Simulation summary

We ran DFT-PBEsol on MoO₈V₂ (Cmm2, No. 35) (uniaxial [100] strain of +0.75%) and found that its hole mass (harmonic mean over directions) is 1.934 m_e, its energy relative to the unstrained cell is 0.494 meV/atom and its uniaxial stress, positive in tension is 1.680 GPa.
We ran r2SCAN+D3(BJ) on Ag₂Ba₂O₂Te₂Zn (I4/mmm, No. 139) and found that its hole mass (harmonic mean over directions) is 0.293 m_e.
When a 2D form of Bi₂Ge₂Se₅ (under an in-plane biaxial strain of -0.5%) is calculated with TPSS (remark: doubtful), the hole mass (harmonic mean over directions) is 0.923 m_e.
When AgCl₆RbSi (P312, No. 149) is calculated with DFT (LDA) (remark: doubtful), the hole mass (harmonic mean over directions) is 3.490 m_e.
We ran r2SCAN+rVV10 on C₈H₄N₂S₂ (P2₁/c, No. 14) and found that its hole mass (harmonic mean over directions) is 2.330 m_e.
When CdLi₂SiTe₄ (I4̄2m, No. 121) is calculated with PBEsol+D3(BJ), the hole mass (harmonic mean over directions) is 0.349 m_e, the shear modulus (Hill average) is 11.76 GPa, the Young's modulus (Hill average) is 31.98 GPa, the elastic constant C11 is 51.56 GPa and the elastic constant C12 is 36.75 GPa.
When ordered PbSnS₁.₅Te₀.₅ (Cm, No. 8) is calculated with OFR2 (remark: doubtful: the gap is so narrow that the bands may be inverted), the hole mass (harmonic mean over directions) is 0.118 m_e.
When AgScF4 (P4/mmm) is calculated with vdW-DF-C09 (remark: doubtful), the hole mass (harmonic mean over directions) is 4.103 m_e.